transition-state theory on r2SCAN+rVV10 (no better than guessing on published processes) gives the initial uptake of HfCl4 after the inhibitor ethanol (100 Pa; a full layer wherever it stays) on bare C54-TiSi2(001) surface relative to amorphous SiO2 (OH density 4.1 nm⁻²) (under 10 Pa of precursor) (remark: this method missed its lab check on sticking probabilities; first steps on ideal surfaces, not a film's selectivity; one patch of a glass that a learned potential made; the limits are for a further step that takes 1 s or no time; the slab has a lower form; this approach missed its lab check on selectivity; uptake on TiSi2(001) is rough) a lower limit of lg(r_TiSi2(001)/r_SiO2) at 150 °C of -18.8, a lower limit of lg(r_TiSi2(001)/r_SiO2) at 250 °C of -18.6, a lower limit of lg(r_TiSi2(001)/r_SiO2) at 350 °C of -18.4, an upper bound of the log10 uptake-rate ratio of TiSi2(001) to SiO2 at 150 °C of -8.0, an upper bound of the log10 uptake-rate ratio of TiSi2(001) to SiO2 at 250 °C of -7.3 and an upper bound of the log10 uptake-rate ratio of TiSi2(001) to SiO2 at 350 °C of -6.8.